formula & space group & case & method & remark & result \\
\hline
CF adsorbed on bare NiAl(110) & - & coverage 1.08 per nm², intact & rev-vdW-DF2 & the same calculation in r2SCAN+rVV10 missed its lab check; at best metastable, as a reacted form is lower in r2SCAN+rVV10 & adsorption energy, negative when adsorption is favourable -4.14 eV \\
aqueous reaction H3PO4 + Ga(OH)2(NHGa(OH)2(H2O))(H2O) → P(O)(OH)2(OGa(OH)2(H2O)) + Ga(OH)2(NH2)(H2O) & - & 1 M in pure H2O, no dissociation, no explicit solvent waters & DLPNO-CCSD(T)/CBS//B3LYP-D4 plus ωB97M-V/SMD solvation & checked against only a few measurements & free-energy change ΔG from reactants to products at 25 °C -50.1 kJ/mol \\
amorphous In-Ga oxide (In:Ga = 1:1) & - & O atom (bonded to 3 In and 1 Ga; 3.10 Å from the defect) at interstitial H (charge -1; as a hydroxyl; nearest metals In at 2.4 Å, In at 2.5 Å, Ga at 2.8 Å, In at 2.9 Å and In at 3.0 Å) & LAK on r²SCAN geometries & such values missed their lab check; a learned potential made the glass; it may ionize in a larger cell; metals trap two of the electrons, and in HSE06 such forms are almost never as stable as charge +1; includes a lasting rearrangement of the glass & C_Q(¹⁷O) 2.13 MHz \\
wurtzite gallium nitride & #186 & Ru at the Ga position (Ru$_{Ga}$), defects of charge +1 at 1×10²⁰ cm⁻³, no scattering by free electrons or holes, mean over crystal directions & HSE06 (partly with r²SCAN force constants) + T-matrix and Boltzmann transport & the same calculation in r2SCAN missed its lab check on dopants that give free carriers; the defect's scattering is probably a little low; from a small supercell, whose images affect the defect strongly & κ$_L$ (300 K, defect IFC perturbation only) 178 W m-1 K-1 \\
wurtzite AlN & P63mc & Ge on Al's site next to O on N's site, charge 0 & r²SCAN & - & Bader charge on a single Al atom at 2.9 Å from the defect centre 2.41 e; Bader charge on a single N atom at 3.4 Å from the defect centre -2.41 e; Bader charge on a single N atom at 3.5 Å from the defect centre -2.41 e; Bader charge on a single N atom at 3.6 Å from the defect centre -2.40 e; Bader charge on a single N atom at 3.7 Å from the defect centre -2.40 e; mean Bader charge per atom for 3 Al atoms lying 4.1 Å from the defect center 2.41 e \\
platinum dialuminide & #225 & interstitial H diffusion, highest saddle point along the three-dimensional migration path, H adjacent to 2 Al and 2 Pt & r²SCAN & rough, from a coarse k-mesh & defect relaxation volume 3.7 Å³ \\
CF adsorption complex on clean Cu(111) & - & 1.14 intact molecules per nm² & r²SCAN+rVV10 & - & Bader charge on the adsorbate (net, positive for electron loss) -0.50 e; work function change upon adsorption 0.07 eV; adsorbate magnetic moment, Hirshfeld spin analysis, magnitude 0.00 μB \\
InGaZnO$_4$ (amorphous, low density, 5.24 g/cm³) & - & Ga atom (bonded to 4 O; to 5 O without the defect; 2.85 Å from the defect) at an O vacancy holding two H (charge +2; as one H on metal and a hydroxyl; the missing O was bonded to 2 In and 1 Ga; nearest metals Ga at 1.8 Å, In at 2.3 Å, In at 2.4 Å, Ga at 3.2 Å and In at 3.4 Å) & LAK on r²SCAN geometries & such values missed their lab check; a learned potential made the glass & ⁷¹Ga NMR quadrupolar coupling parameter C_Q 27.4 MHz \\
Ga$_2$O$_3$ in the amorphous phase & - & O atom (neighbours Ga at 1.81 Å (which has 4 O), Ga at 1.96 Å (5 O), Ga at 2.01 Å (4 O); 2.83 Å from the defect) at an O vacancy holding two H (charge +1; as one H on metal and a hydroxyl; the missing O was bonded to 3 Ga; nearest metals Ga at 1.9 Å, Ga at 1.9 Å, Ga at 2.5 Å, Ga at 3.3 Å and Ga at 3.5 Å) & HSE06 on r²SCAN geometries & not checked against measurements; a learned potential made the glass; this form is never the stable one in HSE06 & ¹⁷O isotropic hyperfine coupling constant -102 MHz; smallest-magnitude principal value of the ¹⁷O hyperfine tensor -88.0 MHz; ¹⁷O hyperfine coupling A$_{yy}$ (intermediate-magnitude principal value) -88.0 MHz; ¹⁷O hyperfine principal value (largest in magnitude) -131 MHz \\
H$_2$O* + I* → HI* + OH* step on the (110) surface of Mo & - & - & r²SCAN+rVV10//rev-vdW-DF2 & the same calculation in rev-vdW-DF2 missed its lab check & energy barrier measured from the isolated adsorbed reactants 1.38 eV \\
W2C & P-31m & Ru on C's site, the lowest of the inequivalent sites, rich limits set by the pure elements or spontaneous vacancies, ignoring other compounds & RPBE on r²SCAN geometries & not checked against measurements & dissolution energy of Ru from bulk Ru (W-rich) 4.32 eV; dissolution energy of Ru from bulk Ru (C-rich) 4.43 eV \\
asymmetric 50.1° grain boundary (2 -3 0)/(-2 8 -7) (Σ39) in fcc Ir & - & - & r²SCAN & - & distance from the center of the largest interstitial hole to the nearest nucleus 2.29 Å \\
Σ33 (225)[1-10] symmetric tilt grain boundary in fcc Ag & - & - & LAK + Landauer transport & the same calculation in r2SCAN missed its lab check; may include another fault beside the boundary; a lower structure may exist; may depend on the cell's size; the boundary changed form in its last relaxation & RA 0.0899 fΩ m²; mean electron reflection probability 7.26 %; Landauer G/A 0.8073 ×10¹⁵ S/m² \\
Al_Sc at the Σ5 (310)[001] STGB in L1₂ Al$_3$Sc & - & a single antisite in a boundary cell of area 1.06 nm² & r²SCAN & not checked against measurements & minimum segregation energy over all sites, relative to a substitutional site in bulk Al$_3$Sc (negative if bound) -0.94 eV \\
an isolated pair of neutral Nb and Ba atoms & - & lowest electronic state found, head-on collision, by centre-of-mass energy & scalar-relativistic MP2 & not checked against measurements & classical turning point at 3000 eV 0.511 Å \\
Zn substituting for one Rh atom at a depth of 2.2 Å in Rh(111) & - & - & r²SCAN+rVV10 on rescaled rev-vdW-DF2 geometries & the same calculation in rev-vdW-DF2 missed its lab check on pure metals; the slab may have a lower magnetic state & formation energy of substitutional Zn on the Rh site (referenced to the elemental solids) -0.70 eV; impurity segregation energy, E(this site) − E(same site type 4.3 Å deep) -0.37 eV \\
H-terminated Si(100)-(2×1) (one H per dimer atom) & - & etch step (*O)(*Si)(*SiH)SiH + HCl(g) → (*O)(*SiH)SiHCl + *SiH (HCl breaking the Si-Si back bond; O inserted in one of its back bonds), computational cell spanning 1.18 nm² in the surface plane & transition-state theory on HSE06-D3(BJ)//r²SCAN+rVV10 & r2SCAN+rVV10 missed its lab check on barriers & log10(r/s⁻¹) for barrier crossing per vacant site from the gas at 1 Torr and 25 °C -21.2; log10(r/s⁻¹) for barrier crossing per vacant site from the gas at 1 Torr and 250 °C -10.9; log10(r/s⁻¹) for barrier crossing per vacant site from the gas at 1 Torr and 600 °C -5.3; log10 of the rate constant in s⁻¹ for reaction from the adsorbed state at 25 °C -15.2; log10 of the rate constant in s⁻¹ for reaction from the adsorbed state at 250 °C -3.7 \\
SiH$_4$ adsorption complex on clean Au(111) & - & 0.86 intact molecules per nm² & vdW-DF2 & the same calculation in r2SCAN+rVV10 missed its lab check; the real surface's reconstruction is left out & adsorption energy, negative when adsorption is favourable -0.21 eV \\
MoO(NH$_2$)(OH)* → MoO$_2$(NH$_2$)* + H* on the Mo/N-terminated β-Mo$_2$N(001) surface & - & - & rev-vdW-DF2 & this method missed its lab check & reaction barrier measured from the adsorbed reactant 0.95 eV \\
splitting of surface-bound CHNH into surface-bound CH and NH on the nitrogen-terminated (10-11) face of the epsilon phase of TaN & - & - & harmonic transition-state theory on optB88-vdW//rev-vdW-DF2 & the same calculation in rev-vdW-DF2 missed its lab check on barriers & log10 of the forward rate coefficient in s⁻¹ at 200 °C -3.4; log10 of the forward rate coefficient in s⁻¹ at 300 °C -0.4; log10 of the forward rate coefficient in s⁻¹ at 400 °C 1.7; log10 k$_b$ (s⁻¹ per site, unit coverages) at 300 °C -9.6 \\
[In(H$_2$O)$_6$]³⁺(aq) + CH$_4$N$_2$O(aq) ⇌ [In(CH$_4$N$_2$O)(H$_2$O)$_5$]³⁺(aq) + H$_2$O & - & ligand, in any protonation state: urea & ωB97M-V/SMD//B3LYP-D4 with no outer waters & this method missed its lab check; the method's mean absolute error on like measurements is 8.1 log units & log10 of the stability constant at 25 °C 2.1; standard molar Gibbs energy of reaction at 25 °C -12.0 kJ/mol \\
α-quartz silica & - & Ge–vacancy complex (Ge$_{Si}$–V$_{O}$), charge +1, spin 1/2, about C1 symmetry, nucleus: Ge with 3 O at 1.75 Å, part of the defect and with the most spin & r²SCAN on HSE06 geometries & this charge is never the stable one & ⁷³Ge quadrupolar coupling constant 15.5 MHz; Voronoi spin population of the atom 0.631 electrons \\
tetragonal pentamolybdenum trisilicide & - & - & r²SCAN+rVV10//rev-vdW-DF2 & - & harmonic formation enthalpy at 298 K -0.413 eV/atom \\
La3ZrSb5 & P63/mcm & r2SCAN structure & r²SCAN & without dispersion, so weakly bound layers or chains may lie too far apart & (ρ₀λ)_a, constant mean free path 62.9 ×10⁻¹⁶ Ω m²; product of bulk resistivity and electron mean free path for current along c, with constant mean free path 19.3 ×10⁻¹⁶ Ω m²; resistivity-mean free path product ρλ in the constant-λ approximation (from the orientationally averaged conductivity) 35.9 ×10⁻¹⁶ Ω m² \\